When Cu4SnAs (P4mm, tetragonal) is calculated with MACE-MPA-0 (machine-learned potential), the volume is 15.4 Å^3/atom.
When BaZnNF (P4/nmm) is calculated with LAK, the volume is 16.6 Å^3/atom.